{"formula": "ThTiGe3", "sg": "#194", "xc": "r2SCAN", "G [GPa]": 70, "E [GPa]": 174}
{"formula": "La2PdGa3", "sg": "#8", "xc": "r2SCAN", "G [GPa]": 32, "E [GPa]": 83}
{"formula": "Hf2Cu2Ga3", "sg": "#63", "xc": "r2SCAN", "G [GPa]": 76, "E [GPa]": 191}
{"formula": "Ti2AlB2", "sg": "P-6m2", "xc": "r2SCAN", "G [GPa]": 148, "E [GPa]": 341}
{"formula": "rock-salt ScS", "sg": "Fm-3m", "xc": "PBEsol", "G [GPa]": 58, "E [GPa]": 149}
{"formula": "PrPdAu", "sg": "C2/m", "xc": "r2SCAN", "G [GPa]": 20, "E [GPa]": 57}
{"formula": "Ni2ZnSi", "sg": "#225", "xc": "r2SCAN", "G [GPa]": 54, "E [GPa]": 148}
{"formula": "La2(CN2)NCl", "sg": "#65", "xc": "r2SCAN+rVV10", "G [GPa]": 27, "E [GPa]": 73}
{"formula": "Hg3In2Te6", "sg": "#5", "xc": "r2SCAN+rVV10", "G [GPa]": 14, "E [GPa]": 36}
{"formula": "Mg2PN3", "sg": "#36", "xc": "r2SCAN", "G [GPa]": 94, "E [GPa]": 237}
{"formula": "HfZr3O8", "sg": "P1", "xc": "r2SCAN", "G [GPa]": 109, "E [GPa]": 280}
{"formula": "Ba3AlO", "sg": "Pm-3m", "xc": "r2SCAN", "G [GPa]": 17, "E [GPa]": 45}
{"formula": "Li2FeI4", "sg": "P-42m", "xc": "r2SCAN", "G [GPa]": 5, "E [GPa]": 14}
{"formula": "Ag3BeTe4", "sg": "#121", "xc": "r2SCAN", "G [GPa]": 9, "E [GPa]": 25}
{"formula": "Bi2O2Se", "sg": "#139", "experimental value": "Young's modulus = 59.9 GPa", "xc": "r2SCAN+D4", "G [GPa]": 31, "E [GPa]": 83}
{"formula": "NaCl-type ScSe", "xc": "r2SCAN", "G [GPa]": 45, "E [GPa]": 115}
{"formula": "Pd5Cu3", "sg": "#65", "xc": "r2SCAN+rVV10", "G [GPa]": 53, "E [GPa]": 146}
{"formula": "Hf3Tc2In", "sg": "#123", "xc": "r2SCAN", "G [GPa]": 74, "E [GPa]": 192}
{"formula": "NaNi5Ge3", "sg": "#63", "xc": "r2SCAN", "G [GPa]": 43, "E [GPa]": 116}
{"formula": "CaBeO2", "sg": "#122", "xc": "r2SCAN", "G [GPa]": 57, "E [GPa]": 149}
{"formula": "Ca2Ni6As5", "sg": "#139", "xc": "r2SCAN", "G [GPa]": 45, "E [GPa]": 118}
{"formula": "Ca5LaPd6", "sg": "Cmmm", "xc": "r2SCAN", "G [GPa]": 25, "E [GPa]": 65}
{"formula": "Zr2TiO6", "sg": "#14", "xc": "r2SCAN", "G [GPa]": 61, "E [GPa]": 160}
{"formula": "V5C2", "sg": "#2", "xc": "r2SCAN", "G [GPa]": 103, "E [GPa]": 270}